DFT results

At the DFT (PBEsol) level, a sheet of GeSSe (remark: doubtful) shows a vacuum work function of 5.65 eV.